First-principles data

formula  symmetry  case  functional  result
boron nitride  Cmc2<sub>1</sub>  (10-10) biaxial strain, ε<sub>∥</sub> = -3%  PBEsol  a-axis lattice constant 2.466 Å; length of lattice vector b 4.434 Å; c 4.079 Å
Si<sub>2</sub>CGe  P3m1  carbon-site boron (site 2 of 2), with 12.5% boron  r2SCAN  a-axis lattice constant 3.467 Å; c 11.80 Å; average distance from the impurity site to the 4 nearest atoms 2.055 Å; change in average atomic volume 0.494 %
ZnHg<sub>2</sub>SSe<sub>2</sub>  Cm  -  PBE  a-axis lattice constant 14.01 Å; length of lattice vector b 4.224 Å; c 6.024 Å; crystal density 6.765 g cm⁻³; mean nearest-neighbour (NN) spacing 2.484 Å; conventional unit cell angle β 115.3 degrees
SnGe<sub>3</sub>  Pmn2<sub>1</sub>  -  PBE  a-axis lattice constant 4.213 Å; length of lattice vector b 6.959 Å; c 7.311 Å; crystal density 5.216 g cm⁻³; mean nearest-neighbour (NN) spacing 2.536 Å; shortest distance between non-H atoms 2.491 Å